Computed values

Q: What does PBEsol give for the (010) surface of La2NiSn4 (space group Amm2) (11.3 Å film)?
A: The DOS within ~0.2 eV of E$_F$ is 0.825 states/eV per atom.

Task: estimate the BEEF-vdW result for triclinic Pt-Cu-Al compound Pt$_4$Cu$_5$Al (space group P-1, No. 2).
Answer: DOS within ~0.2 eV of E$_F$ 0.323 states/eV per atom

Task: estimate the MS-PBEl result for Si5C3 (space group P3m1).
Answer: DOS within ~0.2 eV of E$_F$ 0.168 states/eV per atom

Task: estimate the PBEsol result for tetragonal Pd-Cu compound PdCu$_3$ (space group I4/mmm, No. 139).
Answer: DOS within ~0.2 eV of E$_F$ 0.336 states/eV per atom and mean carrier speed at the Fermi energy 7.784 10⁵ m/s

Q: What does r2SCAN+D3(BJ) give for a (11-20)-oriented surface of hexagonal Sr-Mg-Ga compound SrMgGa$_4$ (space group P-6m2, No. 187) (thickness t = 11.0 Å)?
A: The DOS within ~0.2 eV of E$_F$ is 0.411 states/eV per atom.

Task: estimate the HSE06 result for a (11-20)-oriented surface of hexagonal ordered Ti$_2$CGe$_{0.5}$Sn$_{0.5}$ (space group P-6m2, No. 187) (thickness t = 4.7 Å).
Answer: DOS within ~0.2 eV of E$_F$ 0.331 states/eV per atom

Q: What does HSE06 give for a (0 1 0)-oriented surface of orthorhombic Ba-Pd-Al compound BaPd$_2$Al$_5$ (space group Immm, No. 71) (thickness t = 18.3 Å)?
A: The DOS within ~0.2 eV of E$_F$ is 0.311 states/eV per atom.

Task: estimate the HSE06 result for Hf5Ru4Zn (space group P4/mmm).
Answer: DOS within ~0.2 eV of E$_F$ 0.122 states/eV per atom

Q: What does PBEsol give for the (100) surface of PdTi2Ge2 (space group P4/mbm) (12.8 Å film)?
A: The DOS within ~0.2 eV of E$_F$ is 0.879 states/eV per atom.

Task: estimate the AM05 result for a (0 0 1)-oriented surface of tetragonal Au-Cu compound Au$_2$Cu (space group I4/mmm, No. 139) (thickness t = 21.9 Å).
Answer: DOS within ~0.2 eV of E$_F$ 0.259 states/eV per atom

Task: estimate the optB88-vdW result for a (10-10)-oriented surface of hexagonal Zr-V-Ga compound Zr$_6$VGa$_2$ (space group P-62m, No. 189) (thickness t = 13.0 Å).
Answer: DOS within ~0.2 eV of E$_F$ 1.094 states/eV per atom

Q: What does HSEsol give for the (110) surface of Mg3La4Y (space group P4/mmm) (13.6 Å film)?
A: The DOS within ~0.2 eV of E$_F$ is 1.036 states/eV per atom.

Task: estimate the r2SCAN+D3(BJ)-ATM result for a (1 0 0)-oriented surface of monoclinic Ti$_6$CN$_2$O$_3$ (space group C2/m, No. 12) (thickness t = 12.8 Å).
Answer: DOS within ~0.2 eV of E$_F$ 0.454 states/eV per atom

Q: What does rVV10 give for a (0001)-oriented surface of hexagonal Nb-Ru compound NbRu$_3$ (space group P6$_3$/mmc, No. 194) (thickness t = 6.5 Å)?
A: The DOS within ~0.2 eV of E$_F$ is 1.251 states/eV per atom.

Q: What does PBEsol give for rhombohedral Sc-Hf-Al compound Sc$_4$HfAl$_2$ (space group R-3m, No. 166)?
A: The DOS within ~0.2 eV of E$_F$ is 1.127 states/eV per atom.

Task: estimate the r2SCAN+D3(BJ)+SOC result for a (11-20)-oriented surface of hexagonal calcium platinum phosphide (CaPtP) (space group P-6m2, No. 187) (thickness t = 16.1 Å).
Answer: DOS within ~0.2 eV of E$_F$ 0.509 states/eV per atom

Task: estimate the LDA result for the (100) surface of LaCoPO (space group P4/nmm) (7.8 Å film).
Answer: DOS within ~0.2 eV of E$_F$ 0.371 states/eV per atom and largest single-site spin moment (m$_{max}$) 0.000 μB

Q: What does r2SCAN+SOC give for the (010) surface of Ti2TaAl3 (space group Cmmm) (17.8 Å film)?
A: The DOS within ~0.2 eV of E$_F$ is 0.650 states/eV per atom.

Task: estimate the HSE06 result for a (100) film of strontium iridium nickel antimonide (SrIrNiSb$_2$) (film thickness ~11 Å, plane indexed on the ordered lattice, Rh replacing the outermost Ir atoms).
Answer: DOS within ~0.2 eV of E$_F$ 0.482 states/eV per atom

Q: What does PBEsol give for monoclinic Y$_4$CTe$_2$ (space group C2/m, No. 12) (remark: doubtful: the average over energy may be far from the value at the Fermi level itself, and can even change the other way)?
A: The DOS within ~0.2 eV of E$_F$ is 0.679 states/eV per atom.

Task: estimate the r2SCAN result for CeCu2Si2 (space group No. 139).
Answer: DOS within ~0.2 eV of E$_F$ 1.041 states/eV per atom

Q: What does HISS give for the (100) surface of LaRhAsF (space group P4/nmm) (12.0 Å film) (remark: doubtful: the average over energy may be far from the value at the Fermi level itself, and can even change the other way)?
A: The DOS within ~0.2 eV of E$_F$ is 0.203 states/eV per atom.

Task: estimate the HISS result for a (1 0 0)-oriented surface of orthorhombic Mg-Ru-Ga compound MgRuGa (space group Amm2, No. 38) (thickness t = 10.5 Å).
Answer: DOS within ~0.2 eV of E$_F$ 0.297 states/eV per atom

Q: What does MS-PBEl give for a (101) film of Rh-Sn compound RhSn$_2$ (ca. 11 Å thick, outermost tin exchanged for germanium)?
A: The DOS within ~0.2 eV of E$_F$ is 0.535 states/eV per atom.

Task: estimate the r2SCAN+rVV10 result for a (11-20)-oriented surface of rhombohedral Y$_2$SiSe (space group R-3m, No. 166) (thickness t = 12.1 Å).
Answer: DOS within ~0.2 eV of E$_F$ 0.300 states/eV per atom

Task: estimate the r2SCAN+SOC result for orthorhombic Nb-Pt compound Nb$_2$Pt$_3$ (space group Immm, No. 71).
Answer: DOS within ~0.2 eV of E$_F$ 0.567 states/eV per atom

Q: What does r2SCAN-L give for rhombohedral gold antimonide (Au$_3$Sb$_2$) (space group R-3m, No. 166)?
A: The DOS within ~0.2 eV of E$_F$ is 0.439 states/eV per atom.

Q: What does LDA give for a (1 0 1)-oriented surface of tetragonal Rh-Pt-Al compound RhPt$_4$Al$_5$ (space group P4/m, No. 83) (thickness t = 11.3 Å)?
A: The DOS within ~0.2 eV of E$_F$ is 0.398 states/eV per atom.

Q: What does HSE12s give for a sheet of rhombohedral Nb$_2$CSe$_2$ (space group R-3m, No. 166) (3 ML)?
A: The DOS within ~0.2 eV of E$_F$ is 0.200 states/eV per atom.

Q: What does PBEsol give for a (0 0 1)-oriented surface of monoclinic Pd-Ag-Sn compound Pd$_3$Ag$_2$Sn (space group P2/m, No. 10) (thickness t = 13.9 Å)?
A: The DOS within ~0.2 eV of E$_F$ is 0.366 states/eV per atom.

Task: estimate the HISS result for a (1 0 0)-oriented surface of tetragonal Zr-Rh-Au compound ZrRhAu (space group I4mm, No. 107) (thickness t = 8.5 Å).
Answer: DOS within ~0.2 eV of E$_F$ 0.425 states/eV per atom

Task: estimate the r2SCAN result for a (001) film of La-Rh-Al compound LaRhAl$_2$ (film thickness ~11 Å, plane indexed on the ordered lattice, Sn replacing the outermost Al atoms).
Answer: DOS within ~0.2 eV of E$_F$ 0.655 states/eV per atom